## AgSeF5 in P4
rev-vdW-DF2 results
V/N: 21.7 Å³ per atom

## trigonal Li5AuN2 in P-3m1, #164
GGA-PBEsol results
ρ_calc: 4.81 g/cm^3
D(EF): 0.02 per eV per atom

## orthorhombic CaMgSn in Pnma, #62
r2SCAN+rVV10 results
ΔEf: -0.66 eV per atom

## monoclinic Cu2GaAlSe2S2 in C2, #5
r²SCAN results
magnetization M: 0.00 μ_B/atom

## NaBe2(BO3)F2 in R32
r2SCAN, of the electrons alone, at long wavelengths results
refr. index: 1.479
optical anisotropy Δn: 0.082

## MgAgSb in F-43m
phonons alone in r2SCAN, at 300 K results
mean free path of conduction electrons at room temperature with the r2SCAN meta-GGA: 17.2 nm

## HgSn4Se4 in I-42m
GGA-PBE results
magnetization M: 0.00 μ_B/atom

## Mg2InGa in Fm-3m
r²SCAN results
ρ_calc: 4.65 g/cm^3
E_coh per atom: 2.26 eV per atom
D(EF): 0.263 per eV per atom

## AcRu2In2B in P3
r²SCAN results
ρ_calc: 8.48 g/cm^3
formation energy with respect to competing phases: 227 meV atom⁻¹
E_coh per atom: 4.75 eV per atom
D(EF): 0.70 per eV per atom

## monoclinic NaBeAlN2 in P2/m, #10
HSE results
theoretical energy band gap: 3.99 eV

## cubic diplatinum silicide (Pt2Si) in Fm-3m, #225
r2SCAN+rVV10 results
magnetization M: 0.00 μ_B/atom

## trigonal Ba3In2MoO9 in P-3m1, #164
r2SCAN, of the electrons alone, at long wavelengths results
refr. index: 2.180
optical anisotropy Δn: 0.010

## cristobalite-type boron arsenate
r²SCAN results
hole effective mass in the heaviest direction: 3.46 m_0
splitting between the top two valence bands at the VBM: 0.30 eV
minimum energy separation to the next conduction band for states near the CBM: 2.98 eV
closest approach in energy of the top valence band to the next lower band around the VBM: 0.00 eV

## cubic zinc aluminum selenide (ZnAl2Se4) in Fd-3m, #227
r2SCAN+rVV10 results
ρ_calc: 4.92 g/cm^3
formation energy with respect to competing phases: 25 meV atom⁻¹
E_coh per atom: 3.81 eV per atom
measured: density = 4.84 g/cm³ (spinel, metastable high-pressure phase, X-ray density)

## CsRb2(BH4)3 in Imm2
PBE0 results
magnetization M: 0.00 μ_B/atom

## orthorhombic sodium tetrabromoaluminate (NaAlBr4) in P212121, #19
r2SCAN+rVV10 results
ΔEf: -1.46 eV per atom